Calculated properties

Within r²SCAN+rVV10, VMoSe₄ (P-6m2) is found to have a main component Vzz of the EFG tensor at V of -5.48 ×10²¹ V/m², an asymmetry parameter η of the V EFG tensor of 0.00, a V quadrupolar coupling magnitude of 6.89 MHz, a highest zero-field quadrupole resonance frequency of the V nuclei of 1.48 MHz, a main component Vzz of the EFG tensor at Mo of -7.28 ×10²¹ V/m² and an asymmetry parameter η of the Mo EFG tensor of 0.00. Within r²SCAN, Mn₅Rh (Cmmm) is found to have a main component Vzz of the EFG tensor at Rh of -2.43 ×10²¹ V/m² and an asymmetry parameter η of the Rh EFG tensor of 0.33. C₉H₁₄N₄O₄ (P2₁) was studied in r²SCAN+rVV10, where its formation energy equals -0.32 eV per atom. Hf2Co2Ga (P4/mbm) was studied in r²SCAN, where its minimum Co–Co interatomic distance equals 2.35 Å, its shortest Hf–Co bond length equals 2.58 Å and its shortest Co–Ga bond length equals 2.76 Å. CaMg₂As₂ (P-3m1) was studied in r²SCAN, where its dE_g/dP equals -23.2 meV/GPa, its computed bandgap volume deformation potential αV equals 1.27 eV, its computed rate of change of the minimum vertical gap with the natural logarithm of volume equals -4.93 eV and its B equals 54.6 GPa. Within r²SCAN, double perovskite Sr₂CuIrO₆ is found to have a dE_g/dP of -7.5 meV/GPa, a computed bandgap volume deformation potential αV of 1.03 eV, a computed rate of change of the minimum vertical gap with the natural logarithm of volume of 1.10 eV, a log-log slope of magnetic moment versus volume of 0.15 and a B of 137 GPa. Within r²SCAN+rVV10, C12H13CdNO6S2 (P21) is found to have a formation energy of -0.40 eV per atom. Within r²SCAN+rVV10, CH4LiO3P (P21/c) is found to have a mean Bader basin volume V_Bader of Li of 3.0 Å^3, a mean Bader basin volume V_Bader of H of 5.7 Å^3, a mean Bader basin volume V_Bader of C of 13.2 Å^3, a mean Bader basin volume V_Bader of P of 3.5 Å^3 and a mean Bader basin volume V_Bader of O of 17.9 Å^3. Within r²SCAN+rVV10, K₂Ag₂SrCl₆ (C2/m) is found to have a mh* along b of 1.6 m0, a m* of holes at 14° from the a-axis of 2.7 m0 and a hole eff. mass (14° from ab-plane normal) of 17 m0. Within r²SCAN, Rb₂TcO₄ (Pnma) is found to have an effective DOS Nv (T = 300 K) of 1.6e+20 per cm³ and a splitting between the top valence band and the next same-spin band of 0.00 eV. Ag₄MgF₆ (P4/mnc) was studied in r²SCAN, where its me* in the ab plane equals 0.48 m0 and its electron effective mass me* along the c direction equals 0.46 m0. Sc4Ni2C5 (Pmm2) was studied in r²SCAN, where its intraband plasma frequency equals 2.80 eV, its square root of the mean-square Fermi velocity equals 4.10 ×10⁵ m/s, its λ × ρ0 equals 26.8 ×10⁻¹⁶ Ω m², its smallest principal plasma frequency equals 0.99 eV, its highest plasma frequency ωp in any direction equals 4.41 eV and its product of bulk resistivity and mean free path (ρ0λ) along the optimal axis equals 11.4 ×10⁻¹⁶ Ω m². Within r²SCAN, Hf3MnRh2 (P4/mmm) is found to have an atomic volume of 16.6 Å³/atom. BaIn (Cmmm) was studied in r²SCAN, where its In quadrupolar coupling magnitude equals 187 MHz and its highest zero-field quadrupole resonance frequency of the In nuclei equals 29.9 MHz. Within r²SCAN shifted to the HSE06 gap, BaGeTeO6 (P-31c) is found to have a direct-transition absorption onset at α = 1 × 10⁴ cm⁻¹ of 5.62 eV, a computed onset–gap separation (E_onset − E_gap) of 0.57 eV, a direct-transition absorption onset at α = 10 × 10⁴ cm⁻¹ of 5.89 eV, a direct-transition absorption coefficient α(589 nm) of 0.00 per μm and an ideal PCE at 0.5 μm absorber thickness (direct transitions only) of 0.0 %. CeIrPtSi₂ (P4/nmm) was studied in r²SCAN, where its size of the spin moment per cerium atom with spin-orbit interaction included equals 0.77 μ_B.